Computed values

DFT-r2SCAN run on a-InGaZnO4 (low density, 5.24 g/cc), O atom (bonded to 1 In, 1 Ga and 1 Zn; 3.90 Å from the defect) at interstitial H (charge +1; as a hydroxyl; nearest metals Ga at 2.4 Å, Zn at 2.5 Å, In at 2.9 Å, Zn at 2.9 Å and Zn at 3.0 Å) (remark: not checked against measurements; a learned potential made the glass; includes a lasting rearrangement of the glass; without the cell's charged background, about 0.2 eV higher per unit of positive charge; with the core hole its sign may differ) finished: O 1s BE shift (initial state only) vs. mean O BE of the defect-free film = -0.36 eV, O 1s binding energy shift without final-state effects, relative to the same atom in the absence of the defect = 0.34 eV